non-crystalline InGaZnO4, O atom (of a hydroxyl; neighbours Ga at 1.92 Å (which has 4 O), Zn at 2.16 Å (5 O); H at 0.975 Å; 0.97 Å from the defect) at interstitial H (charge +1; as a hydroxyl; nearest metals Ga at 2.3 Å, Zn at 2.4 Å, Zn at 2.6 Å, In at 2.8 Å and In at 2.8 Å) by r²SCAN with a full core hole (remark: such values missed their lab check; a learned potential made the glass; includes a lasting rearrangement of the glass) -> oxygen K-edge absorption threshold shift ΔE relative to the same atom in the absence of the defect 1.83 eV, defect-induced shift of the same atom's O K-edge absorption centroid 1.14 eV
amorphous indium gallium zinc oxide with an atomic ratio of In:Ga:Zn = 5:1:3, O atom (neighbours Zn at 2.01 Å (which has 4 O), In at 2.13 Å (5 O), In at 2.15 Å (5 O), Zn at 2.16 Å (4 O); 2.31 Å from the defect) at an O vacancy (charge +2; the missing O was bonded to 2 In, 1 Ga and 1 Zn; nearest metals In at 2.3 Å, In at 2.3 Å, Zn at 2.5 Å, Ga at 2.9 Å and In at 3.3 Å) by r²SCAN with a full core hole (remark: such values missed their lab check; a learned potential made the glass; the structure isn't a minimum in HSE06; includes a lasting rearrangement of the glass) -> oxygen K-edge absorption threshold shift ΔE relative to the same atom in the absence of the defect -0.90 eV, defect-induced shift of the same atom's O K-edge absorption centroid 0.34 eV